First-principles data

r2SCAN-D4//ωB97X-D3(BJ) predicts that the gas-phase dissociative ionization e⁻ + SiHFBrI → SiHBrI + F⁺ + 2 e⁻ (remark: not checked against measurements) has a thermochemical threshold at 0 K of 23.76 eV. DD-PBE0 gives an O vacancy in amorphous In-Ga-Zn oxide (In:Ga:Zn = 3:1:1) (168-atom sample no. 7) (remark: a learned potential made the glass; not checked against measurements) a CTL (+2/0) depth from the CBM, most stable site at each charge of -0.04 eV. r2SCAN+rVV10//rev-vdW-DF2 gives the reaction Mo(OH)Cl4* → MoOCl4* + H* on Si-terminated tetragonal MoSi2(112) (remark: the same calculation in rev-vdW-DF2 missed its lab check) a forward activation barrier from the adsorbed reactant of 1.47 eV. r2SCAN+rVV10 predicts that tetragonal (P42/nmc) ZrO2 with Zn on 3.12% of the cation sites and W on 3.12% of the cation sites (stress-free, one quasi-random Zr30ZnWO64 cell) has a mean Bader charge on Zn atoms of 1.39 e, a mean Bader charge on Zr atoms of 2.69 e, a mean Bader charge on W atoms of 3.14 e and a mean Bader charge on O atoms of -1.33 e. HSE06+D3(BJ)//r2SCAN+rVV10 predicts that a single Co adatom on bare InP(110) (including any reaction with the surface) (remark: the same calculation in r2SCAN+rVV10 missed its lab check; an atom lies within the surface; it reacts with the surface, and a lower structure may well be missing) has a binding energy relative to the free atom (positive = bound) of 2.10 eV. HSE06 + Boltzmann transport with a constant relaxation time predicts that Sc₂RuSi₂ in C2/m, #12 (crystal structure from r²SCAN, cell edges b, c, a in order of increasing length) (remark: the same calculation in r2SCAN missed its lab check on Hall coefficients for a constant mean free path; a component's sign depends on the scattering that is assumed; so anisotropic that a polycrystal's value can lie far from the mean) has an ordinary RH at 295 K (low-field limit, directional average, negative if electron-like) of 14.2 ×10⁻¹⁰ m³/C. B3LYP-D4/C-PCM predicts that the first saddle point on the reaction path for Si–N bond breaking by water with H₂SO₄ assistance in the water-solvated SiN_x model cluster SiF₃-N(SiH₃)₂ (3 further explicit waters, etchant at 1 mol/L, its parts already together, associative path; at this point: Si-O forms and H transfer) has a length of the Si–N bond to the leaving group of 1.688 angstrom, an unsigned wavenumber of the imaginary mode of 96 cm^-1, a length of the partially formed Si-O bond of 2.324 angstrom and an angle θ between the incipient bond and the bond to the leaving group (LG) of 84 °. hybrid DFT (HSE06) gives Al on Si's site in beta-Si3N4 in P63/m (remark: the host's gap may be too narrow; not checked against measurements) an acceptor ionization energy (0/-) of 0.61 eV and a (0/-) level's depth below the conduction band minimum of 5.16 eV. DFT (r2SCAN) gives an O atom (bonded to 1 In, 1 Ga and 2 Zn; 2.77 Å from the defect) at interstitial H (charge +1; as a hydroxyl; nearest metals Zn at 2.5 Å, In at 2.5 Å, Zn at 2.8 Å, In at 2.8 Å and Zn at 2.8 Å) in a-In–Ga–Zn–O with cation ratio In:Ga:Zn = 1:3:6 (remark: not checked against measurements; a learned potential made the glass; without the cell's charged background, about 0.2 eV higher per unit of positive charge; with the core hole its sign may differ) an O 1s XPS binding energy shift (initial-state approximation) referenced to the mean of all O sites in the defect-free film of 0.57 eV and an initial-state chemical shift of the O 1s XPS binding energy from the same atom's defect-free value of 0.04 eV. r2SCAN + transition-state theory with r2SCAN vibrations predicts that complex of one Si atom on an Ir site and one Ir vacancy in iridium monosilicide in Pnma, #62 (remark: this method missed its lab check on diffusion in compounds; the perfect crystal would probably distort at 0 K; a lower path may exist; the crystal distorts easily, so it may depend on the cell) has a log10 Dd ∥ a (defect diffusivity in cm²/s, T = 300 °C) of -31.8. rev-vdW-DF2//r2SCAN+rVV10 gives the reaction OH(surface) + HBr(g) → Br(surface) + H2O(g) on hydroxylated (010) face of beta-Ga₂O₃, originally bearing 5.8 terminal and 5.8 bridging OH per square nanometer, of which 8.7 per square nanometer are replaced by bromine (surface unit cell of 1.37 nm²) (remark: not checked against measurements; a rebuilt layer, which a real surface needn't reach) a mean ΔE_rxn from zero up to this coverage of -0.24 eV and an average reaction energy from 5.8 per nm² to this coverage of 0.17 eV. ωB97M-V//r2SCAN+rVV10 gives the ligand transfer F* + SOCl2 → Cl* + SOFCl, which hands Cl to a top Zn atom (originally bonded to 4 F and 1 O) on fluorinated wurtzite ZnO(101̄0) with 11.9 F/nm² (surface unit cell of 1.34 nm²) (remark: r2SCAN+rVV10 missed its lab check on barriers; the product has a lower form; the surface is metastable, as it has a lower form) an Ea,overall (largest rise from any state to a later one, incl. desorption) of 0.75 eV. DFT-PBEsol predicts that the F atom occupying a grain-boundary interstice in hcp Ru, asymmetric 70° boundary, (10 6̄ 4̄ 1)/(8 6̄ 2̄ 9̄) (site no. 57 of 79 in order of increasing energy from a machine-learning potential, 0.99 solutes per nm²) (remark: not checked against measurements; it moved off that site as it relaxed) has a ΔE_seg (reference: solute at its most stable site in bulk Ru, negative = favourable) of -2.49 eV. B2GP-PLYP-D3(BJ)//ωB97X-D3(BJ) gives the gas-phase dissociative ionization e⁻ + AlCl2(OiPr) → AlCl2⁺ + OiPr + 2 e⁻ (remark: not checked against measurements) a thermochemical threshold at 0 K of 12.75 eV. ωB97M-V//r2SCAN+rVV10 predicts that Ge(OEt)4 adsorbed on α-cristobalite SiO2(101) with 4.9 single silanols per nm² (molecular adsorption, coverage 0.61 nm⁻²) (remark: the same calculation in r2SCAN+rVV10 missed its lab check) has an adsorbate binding energy Eb (more negative = stronger binding) of -1.28 eV. optB88-vdW//rev-vdW-DF2 gives NHNH* → NHN* + H* on Ni(111) (remark: not checked against measurements) a reaction energy relative to isolated adsorbed species, without coadsorbate interactions of -0.14 eV. LAK on r2SCAN geometries gives an O atom (bonded to 1 In and 3 Zn; 3.04 Å from the defect) at an O vacancy holding one H (charge -1; as H on metal; the missing O was bonded to 1 In and 3 Zn; nearest metals Zn at 1.8 Å, Zn at 2.2 Å, In at 2.3 Å, Zn at 2.5 Å and Zn at 3.1 Å) in a-InZnO (In:Zn = 1:5) (remark: such values missed their lab check; a learned potential made the glass; it may ionize in a larger cell; metals trap two of the electrons, and in HSE06 such forms are almost never as stable as charge +1) a nuclear quadrupole coupling constant C_Q of ¹⁷O of -2.52 MHz. ωB97M-V/C-PCM//B3LYP-D4 predicts that B-O cleavage by aqueous OH⁻ etchant in a BF₂-OSi(OH)₃ cluster model of BSG (borosilicate glass) (with 3 extra explicit water molecules and 1 M etchant, via an associative route) (remark: this method missed its lab check; rough, as its top isn't a saddle) has a maximum Gibbs energy rise from the reactants or any minimum to a later transition state at 25 °C of 102.6 kJ mol⁻¹ and a lg(k/s⁻¹) per bond from Eyring theory at 25 °C and c(etchant) = 1 mol/L of -5.2. r2SCAN+rVV10 predicts that C2H2 adsorbed on bare C54-TiSi2(001) (coverage 0.64 per nm², intact) (remark: the thin slab distorts; the surface is metastable, as it has a lower form) has a surface deformation energy of 0.41 eV, a deformation energy of the adsorbate of 3.07 eV, an adsorbate-slab interaction energy, excluding deformation energies of -6.68 eV, a nonlocal vdW term of the adsorption energy of -0.20 eV, a change in zero-point vibrational energy on adsorption of 0.10 eV and a highest harmonic wavenumber of the adsorbate of 3094 cm^-1. DFT-PBEsol gives TiO₂ (rutile phase, 8-f.u. supercell, 1 Ti replaced with Hf) ((110) epitaxial film at a biaxial misfit strain of -2%, C2/m phase) (remark: not checked against measurements; for one orientation of the dopants) a strain energy E_strain relative to the zero-stress cell of 37.3 meV per formula unit and a ½(σ11 + σ22) in the film plane (positive when tensile) of -10.3 GPa. PBEsol + Landauer transport predicts that S at the Σ11 (332)[1-10] symmetric tilt grain boundary in bcc Mo (interstitial, 4.3 solute atoms per nm²) (remark: the same calculation in r2SCAN missed its lab check on pure metals' clean boundaries; may not be converged) has a change in specific resistance relative to the clean grain boundary of -0.033 fΩ m², an ASR (area-specific resistance) of 0.852 fΩ m², a mean probability of electron backscattering at the interface of 51.5 % and a Landauer conductance per unit cross-sectional area of 0.6043 ×10¹⁵ S/m². r2SCAN+rVV10 gives a 180° domain wall on the (010) plane of Pca2_1 ZrO₂ (with the tetragonal pattern reversed and the polar layers shifted by half a cell, at +1% biaxial strain across the polar axis) a mean Zr bond length inside a domain of 2.170 angstrom, a mean bond distance around Zr atoms at the domain wall of 2.172 angstrom and a mean zirconium bond length at the transition state of the moving domain wall of 2.190 angstrom. hybrid DFT (HSE06) gives nitrogen at an interstitial site (Nᵢ) in monoclinic hafnium oxide (lowest-energy structure taken separately for each charge) (remark: the supercell may bias an open shell's anisotropy; not checked against measurements) a thermodynamic transition level ε(+3/+2) relative to the valence band maximum at a hydrostatic volumetric strain of -1.5% of 0.889 eV, a thermodynamic transition level ε(+3/+2) relative to the valence band maximum at a hydrostatic volumetric strain of +1.5% of 1.018 eV, a defect level E(+3/+2) − Ev, (001) biaxial strain of -2% of 0.974 eV, a defect level E(+3/+2) − Ev, (001) biaxial strain of +2% of 0.994 eV, a (+3/+2) charge transition level above the VBM at -1% strain under uniaxial stress along [100] of 0.966 eV and a (+3/+2) charge transition level above the VBM at +1% strain under uniaxial stress along [100] of 0.923 eV. hybrid DFT (HSE06) predicts that a Si dangling bond (backed by two Ge and one Si) near the interface of HfO2/SiO2 on Si0.75Ge0.25(001) strained to Si (0.6 Å into the Si0.75Ge0.25 from interface 4, the lower (001) face of Si0.75Ge0.25 against SiO2, total charge +1, reaction: Si-H + H in a bond of the channel → bare Si + H2) (remark: one path at one site in one model; an end point may not be fully relaxed; the path dips below its end; this method missed its lab check) has an EFS relative to isolated DB⁰ + H₂(g) + h⁺ at the Si₀.₇₅Ge₀.₂₅ VBM of 0.54 eV. HSE06 ΔSCF on r2SCAN+rVV10 geometries gives a C atom (bonded to H, N and 2 C; one of 6 alike) of gaseous tris(N,N'-diisopropylformamidinato)yttrium (Y(iPr-fmd)3) (isolated molecule) (remark: its lab check passed, but lacked some of these elements) a binding energy Eb of the carbon 1s level with respect to the vacuum level on a scale anchored to one measured peak of 290.95 eV and a C 1s binding energy shift relative to C bonded to 4 H in gas-phase CH₄ of 0.11 eV. r2SCAN + T-matrix and Boltzmann transport predicts that Sb on C's site in 3C-SiC in F-43m (charge +1, no free-carrier scattering, 1e20 defects/cm³) (remark: this method missed its lab check on dopants that give free carriers; the defect's scattering is probably a little low; may not be converged in the phonon mesh) has a reduction in lattice thermal conductivity at 300 K of 64 % and a thermal resistivity increment ΔW (300 K) of 3.5 m K/kW. DLPNO-CCSD(T)/CBS//B3LYP-D4 plus ωB97M-V/SMD solvation gives the aqueous-phase reaction between H₂O and Si(OH)₂(NHSiH₃)₂ forming SiH₃(NH₂) and Si(OH)₃(NHSiH₃) (undissociated solutes at 1 mol L⁻¹ in pure water, no explicit solvent molecules) (remark: checked against only a few measurements) a Gibbs free energy of reaction at 25 °C of -35.3 kJ mol⁻¹. RPBE gives an interstitial F solute at the [001] Σ5 (310) symmetric tilt grain boundary in L1₂-structured Al₃Sc (Γ = 1/1.06 atoms/nm²) (remark: not checked against measurements) a Rice-Wang change in work of separation per solute atom, solute left in its as-cleaved position (negative if embrittling) of -1.35 eV. PBE0-D3(BJ)//ωB97X-D3(BJ) predicts that an intermediate of the gas-phase reaction Al(CH3CH(CH3)O)(CH3)2 + cyclo[OSiH2OSiH2OSiH2] → Al(OSiH2OSiH2OSiH2OCH(CH3)2)(CH3)2 (singlet, with both the old and the new bonds; second reactant: a molecular model of a siloxane ring of three Si; surface modeled: silica) (remark: not checked against measurements) has an enthalpy relative to the separated reactants at 298 K of -97.9 kJ mol⁻¹. ωB97X-D3(BJ) predicts that gaseous MoCl(CO)5⁻ (singlet, anion of: pentacarbonylchloromolybdenum) has a ZPE of 1.148 eV. DFT (r2SCAN) gives a free-standing 0.68 nm thick (110) film of Ir in Fm-3m (5 atomic layers, with 9.5 N atoms/nm² adsorbed in an ordered layer on the top face, 300 K, current along [1-10]) (remark: not checked against measurements; the adsorbed layer is unstable against desorbing as molecules) a ballistic electrical conductance per unit transverse length of 11.0 G₀/nm, a ballistic Landauer conductance per cross-sectional area G/A of 1.25 ×10¹⁵ S/m², a conductance per unit cross section relative to bulk in the ballistic limit of 0.625 and a conductivity ratio σ/σ_bulk assuming equal, constant relaxation times of 0.425. PBEsol (partly with r2SCAN force constants) + T-matrix and Boltzmann transport gives Sb on In's site in bixbyite In2O3 in Ia-3 (S6-symmetric In site, charge +2, no free-carrier scattering, 1e20 defects/cm³) (remark: the same calculation in r2SCAN missed its lab check on dopants that give free carriers; the defect's scattering is probably a little low) a 300 K lattice thermal conductivity with phonon MFPs boundary-limited to 20 nm of 3.46 W/m-K, a 300 K lattice thermal conductivity with phonon MFPs boundary-limited to 100 nm of 5.80 W/m-K and a 300 K lattice thermal conductivity with phonon MFPs boundary-limited to 1000 nm of 9.77 W/m-K.